compound, space group, system, method, remark, ΔE_sub [eV]
HfSn2PtSe8, P3m1, "Ga substituting for Sn (site 1 of 2), 1 in 6", SCAN+rVV10, doubtful: it includes the strain energy of another functional's geometry, 0.54
Nb2CoSi2, C2/m, "Pt substituting for Co, 1 in 6", PET-OMat-S (machine-learned potential), -, 0.23
Ti2InN, P63/mmc, "Mg substituting for Ti, 1 in 16", BEEF-vdW, doubtful: it includes the strain energy of another functional's geometry, 1.28
BaLaTi2O5, P4/mmm, "substitutional potassium impurity at the barium site (K(Ba)), 1/4 substitution", HSE06 hybrid DFT, -, 0.85
Y3Cu2Ga9, C2/m, "Cd substituting for Ga (6-fold site), 1 in 18", PET-OMat-S (machine-learned potential), -, 0.49
MgY3Ag4, P4/mmm, "substitutional scandium impurity at the yttrium site (Sc(Y)) (site 3 of 3), 1/12 substitution", MS-PBEl, doubtful: it includes the strain energy of another functional's geometry, 0.22
In2Al4As5Sb, P3m1, "Sn substituting for Al (site 2 of 4), 1 in 16", r2SCAN meta-GGA, -, 1.67
Cu2Te2O5Cl2, P-4, "substitutional bromine impurity at the chlorine site (Br(Cl)), 1/8 substitution", BEEF-vdW, not the ground state; doubtful: it includes the strain energy of another functional's geometry, 0.30